DFT results

Calculations on one CO molecule in amorphous phase of GeS2 (one amorphous cell, at the diffusion path's bottleneck, nearest atom 2.85 Å from its center in the gas-free matrix, minimum penetrant–matrix distance C–S 3.21 Å) with rev-vdW-DF2 on r2SCAN+rVV10 geometries (remark: not checked against measurements; a learned potential made the glass; the barrier is only a lower bound for its path) yield a barrier to permeation (highest point of the easiest path through the glass, relative to the free gas) of 0.65 eV and a barrier to diffusion (highest point of the easiest path through the glass, relative to the lowest site) of 0.95 eV.

With HSE06 on r2SCAN geometries, we obtain for a Zn atom (bonded to 4 O; 3.91 Å from the defect) at an O vacancy (charge +2; the missing O was bonded to 1 In and 3 Zn; nearest metals Zn at 2.5 Å, In at 2.8 Å, Zn at 2.9 Å, Zn at 3.0 Å and Zn at 3.1 Å) in amorphous ternary oxide containing indium and zinc in a mole ratio of 1 to 2 (remark: such values missed their lab check; a learned potential made the glass) a quadrupole coupling C_Q of ⁶⁷Zn of 26.2 MHz.

With PBEsol, we obtain for an isolated Al adatom at the A-type step (square microfacet) of Rh(111) (remark: the same calculation in r2SCAN+rVV10 missed its lab check on barriers) a hopping barrier on the upper terrace of 0.196 eV, a hopping barrier along the step's foot of 0.604 eV, a barrier for descending the step by a hop, from its upper edge of 0.481 eV, a Ehrlich-Schwoebel barrier by a hop (descent saddle less terrace saddle) of 0.421 eV, a barrier for descending the step by exchange, from its upper edge of 0.460 eV and a Ehrlich-Schwoebel barrier by exchange (descent saddle less terrace saddle) of 0.400 eV.

With HSE06, we obtain for oxygen vacancy near the SiO2/GaN(1-100) interface (a-SiO2 side, 0.7 Å from interface 1, local coordination 1 Ga + 1 Si) (remark: one site in one model; this method missed its lab check) an effective correlation energy U (charge +1) of 0.88 eV.

With r2SCAN, we obtain for the O interstitial near the interfaces of a Hf0.5Zr0.5O2/SiO2/Si(001) gate stack (0.6 Å into the Si from interface 1, the upper (001) face of Si against SiO2, bonded to 2 Si at charge 0, Fermi level at the VBM of Si, against O2 molecules) (remark: one site in one model; the defect moves or rebonds away from this site; not converged with the cell's size; not checked against measurements) a formation energy (charge 0) of -4.57 eV.

With optB88-vdW//rev-vdW-DF2, we obtain for SiH4(ads) → SiH3(ads) + H(ads) on MoSi2(112) (tetragonal, Si termination, I precoverage 6.5 nm⁻²) (periodic surface cell of 1.24 square nanometres) (remark: not checked against measurements; the surface itself rearranges; the layer rearranges into a lower form than its reference; the layer has a lower arrangement that the search missed) a reaction energy (each species adsorbed separately) of 0.57 eV.

Calculations on H at an interstitial site in amorphous Ga-Zn oxide (Ga:Zn = 1:2 at. ratio) (Fermi energy at EC, chemical potential set by ½H2) with HSE06 (relaxed in HSE06) (remark: a learned potential made the glass; the activation energy is too high, to judge by measurements) yield a standard deviation over samples of the lowest formation energy plus long-range migration barrier (charge +1) of 0.10 eV.

With ωB97X-D3(BJ), we obtain for the transition state of the gas-phase abstraction Sb(N(CH3)2)3 + NH2 → Sb(CH3NCH2)(N(CH3)2)2 + NH3 (doublet path) a C-H distance (breaking bond) of 1.21 Å, a C-H Mayer bond order (breaking bond) of 0.70, a N-H distance (forming bond) of 1.48 Å and a N-H Mayer bond order (forming bond) of 0.33.